r2SCAN predicts that GaScO3 (space group Pnma) has a CBM effective mass of 0.59 mₑ.
r2SCAN predicts that HgZnCd4Te6 (space group Pm) (+0.75% uniaxial strain along [010]) has a CBM effective mass of 0.07 mₑ.
revPBE predicts that SnHfSr2O6 (space group Fm-3m) has a CBM effective mass of 0.34 mₑ.
r2SCAN+rVV10 gives ZnSnO2 (space group P4mm) a CBM effective mass of 0.52 mₑ.
r2SCAN gives Sn2HfSr3O9 (space group P4/mmm) (on the lattice of Sr3HfTi2O9) a CBM effective mass of 0.33 mₑ.
PBE gives Tl2TeCl6 (space group Fm-3m) (+2% uniaxial strain along [001]) a CBM effective mass of 0.45 mₑ.
GLLB-SC predicts that Zn3SSe2 (space group Cmc21) (-3% biaxial strain in the (100) plane) has a CBM effective mass of 0.15 mₑ.
revPBE+D3(BJ) predicts that theta-Al2O3 (space group C2/m) (+1% biaxial strain in the (001) plane) has a CBM effective mass of 0.38 mₑ.